At the DFT (r2SCAN) level, the (100) surface of PtAg2 (space group P2/m) (6.9 Å film) shows a surface energy σ of 1.10 J/m^2. According to hybrid DFT (HSE06), nitrogen substituting for sulfur (N_S) (2-fold site) in indium aluminum sulfide (InAlS2) (space group C2/m) (1 in 16) has a D(E) averaged from about 0.4 eV below to about 0.4 eV above EF of 0.077 states/eV per atom. At the DFT (r2SCAN) level, copper substituting for silicon (Cu_Si) (site 5 of 8) in 24R-SiC (3.12% Cu) (remark: doubtful: the moment doesn't fit the electron count, so bands are partly filled on this k-mesh) shows a total spin moment ms of the cell of 1.625 μB and a highest spin magnetic moment among all atomic sites of 0.328 μB. At the SevenNet-l3i5 (machine-learned potential) level, Mg2Sc3Cu intermetallic (space group P4/mmm) (remark: without LO-TO splitting) shows a top zone-centre optical mode of 238 cm^-1. According to PET-OMat-S (machine-learned potential), Hg2Cd3S2Te3 (space group R3m) has a second-order elastic constant C44 of 12.14 GPa, a Poisson's ratio (Voigt–Reuss–Hill average) of 0.335, a vL (polycrystal) of 3.041 km s⁻¹, an aggregate shear-wave velocity VS of 1.513 km s⁻¹ and a θD from the mean sound velocity of 158.6 K. According to DFT-PBEsol, barium substituting for calcium (Ba_Ca) in calcium bismuth oxide (Ca4Bi6O13) (space group Pm) (1 in 8) (remark: doubtful: the cell isn't fully relaxed) has a substitution energy E_sub of 0.86 eV. At the DFT (r2SCAN) level, the (11-20) facet of magnesium beryllium zinc telluride (MgBeZn2Te4) (space group P3m1) (8.5 Å film) shows a valence band maximum below the vacuum level of 5.69 eV. According to DFT-PBEsol, Sr2OPo (space group P4/nmm) has a θD from the mean sound velocity of 205.4 K. According to HSE03, lead substituting for bismuth (Pb_Bi) in scandium zirconium bismuth arsenide (Sc2Zr2BiAs) (space group I4mm) (1 in 5) has a D(E) averaged from about 0.4 eV below to about 0.4 eV above EF of 0.774 states/eV per atom. According to SOGGA, Hg2SeS (space group Cm) has a heat of formation of -0.16 eV per atom. At the DFT (LDA) level, Li4BaBi2 intermetallic (space group R-3m) (remark: doubtful: it includes the strain energy of another functional's geometry) shows a heat of formation of -0.73 eV per atom. According to r²SCAN+D3(BJ), the neutral selenium vacancy (V_Se) (site 7 of 9) in Zr2Hf3SSe9 (space group P3m1) (45-atom cell) has an average nearest-neighbor outward relaxation at the defect site of 0.330 Å and a largest atomic shift in the host crystal of 0.354 Å.